crystal; case; theory; remark; result
hydroxylated monoclinic HfO2(001), with 7.6 bridging OH per nm², then modified (OH replaced by Cl: 5.7 per nm²); recoil ejection of HfCl from the surface, kick along the outward normal to the group HfCl as a whole with ligands that it shared with its neighbours, which has 4 Hf-O, 1 Hf-Cl and 1 Cl-Hf bonds to the surface and whose Hf lies 2.52 Å below the highest atom, 1.06 nm² cell at 0 K, one trajectory after a recoil of 13.77 eV; r2SCAN molecular dynamics; may be off, as the trajectory didn't conserve energy well; "ΔE_pot(t = 14.8 fs) 1.57 eV; ΔE_pot(t = 31.3 fs) 3.67 eV; ΔE_pot(t = 50.8 fs) 5.44 eV; ΔE_pot(t = 74.8 fs) 7.92 eV; ΔE_pot(t = 106.3 fs) 10.10 eV; ΔE_pot(t = 152.8 fs) 10.35 eV"
hydroxylated α-cristobalite SiO2(101) with 4.9 single silanols per nm²; "reaction O-SiH2(NHtBu)* + O3 → O-SiH(NHtBu)(OOOH)* (oxidant's insertion; following O-H* + SiH2(NHtBu)2 → O-SiH2(NHtBu)* + tBuNH2; the grafted Si is bonded to one O of the surface), 1.63 nm² supercell"; rev-vdW-DF2//r2SCAN+rVV10; not checked against measurements; "reactant adsorption energy (negative if bound) -0.25 eV; E_rxn (product vs. separated reactants) -3.38 eV; reaction energy for the lowest-energy site found, from separated reactants to product -3.58 eV"